First-principles data

We ran r²SCAN+rVV10 on a gain peak (mostly the symmetric C-H stretch of CH2 bonded to C and Zn) in the infrared difference spectrum (after less before, reacting groups only, field normal to the surface, 20 cm-1 line width) of the step O-SiMe3* + ZnEt2 → O-ZnEt* + SiMe3Et (earlier: SiMe3(NMe2) binds at O-H and loses NMe2 as HNMe2) on alpha-cristobalite SiO2 (101) surface carrying 4.9 × 10¹⁴ single silanols/cm² (simulation cell of 1.6 nm²) (remark: not checked against measurements; the product may have lower forms) and found that its IR band strength gained per cell, quoted for a single line with the same peak height is 6.9 km/mol.